With DFT-r2SCAN, we obtain for Zr5Pb3Si [P63/mcm] a formation energy of -0.6 eV per atom.
With r2SCAN+rVV10, we obtain for Zn2S3 [P21] a density of 3.67 g/cm³, an energy above competing phases of 26 meV/atom and a cohesive energy of 3.27 eV/atom.